Crystal & Space group & System & Functional & Result \\
\hline
Sc$_2$Ti$_2$CdSb & I4mm & - & SevenNet-l3i5 (machine-learned potential) & bulk modulus B$_0$ 80 GPa \\
CuCrO$_2$ & P6$_3$/mmc & spins up-down-up-down & AM05 & net magnetic moment μ 0.00 μB per atom \\